Calculated properties

At the PBEsol+DMFT level, In on the Pb site in OPb2Ti6 in P-3m1 (substituted fraction x = 1/6) shows a largest lasting moment of a d shell in the paramagnet of 0.307 μB and a largest instantaneous moment of a d shell of 1.676 μB. At the PBEsol+DMFT level, Pd substituting for Ca in K2NiF4-type Ca2SiO4 in I4/mmm (1 in 10) shows a largest lasting moment of a d shell in the paramagnet of 1.725 μB and a largest instantaneous moment of a d shell of 1.790 μB. According to PBEsol+DMFT, TiTa2Te4 in C2/m has a largest lasting moment of a d shell in the paramagnet of 0.920 μB, a largest instantaneous moment of a d shell of 1.828 μB and a mass enhancement of the quasiparticles of 1.796. At the PBEsol+DMFT level, Ba3Cr2S6 in R-3c (remark: not the ground state) shows a largest lasting moment of a d shell in the paramagnet of 3.207 μB and a largest instantaneous moment of a d shell of 3.406 μB. According to PBEsol+DMFT, Rh3Ta(0001) in P6_3/mmc (film 11.0 angstroms in thickness) has a largest lasting moment of a d shell in the paramagnet of 0.169 μB, a largest instantaneous moment of a d shell of 1.272 μB and a mass enhancement of the quasiparticles of 1.177. At the PBEsol+DMFT level, Fe2CoNi3 in P-3m1 shows a largest lasting moment of a d shell in the paramagnet of 1.779 μB, a largest instantaneous moment of a d shell of 2.365 μB and a mass enhancement of the quasiparticles of 2.910. According to PBEsol+DMFT, BFe6Ga2 in P31m has a largest lasting moment of a d shell in the paramagnet of 1.868 μB and a largest instantaneous moment of a d shell of 2.355 μB. According to PBEsol+DMFT, Zn on the Fe site (next to 8 Fe) in CoFe6Mn in I4/mmm (substituted fraction x = 1/24) has a largest lasting moment of a d shell in the paramagnet of 2.285 μB and a largest instantaneous moment of a d shell of 2.877 μB.